Computed values

Calculations on monoclinic Ba<sub>12</sub>V<sub>4</sub>O<sub>19</sub> (C2/m) with DFT-r2SCAN yield a net magnetic moment μ of 0.11 μ_B/atom. With DFT-r2SCAN, we obtain for tetragonal Sr<sub>2</sub>Cu<sub>2</sub>CoO<sub>2</sub>S<sub>2</sub> (I4/mmm) a net magnetic moment μ of 0.00 μ_B/atom.